Calculations on Sr2Ca2Bi2Se (space group I4/mmm) (at 1 GPa) with r²SCAN yield an atomic volume of 35 Å3/atom.
Calculations on Eu2Rh2Al8SiGe3 (space group I4mm, #107) with PBEsol yield an atomic volume of 18 Å3/atom.